{"compound": "Al2 P1 Sb1 Zr4", "space_group": "Pm, monoclinic", "method": "PBEsol", "average nearest-neighbor distance around Sb (CN = 9) [Å]": 2.890, "average nearest-neighbor distance around P (CN = 9) [Å]": 2.719}